Computed values

Task: estimate the r2SCAN result for amorphous Sn–Si–Zn–O (27.1 at.% Sn, 4.5 at.% Si, 2.7 at.% Zn and 65.8 at.% O) (remark: a learned potential made the glass).
Answer: static relative permittivity ε$_{r}$ 13.672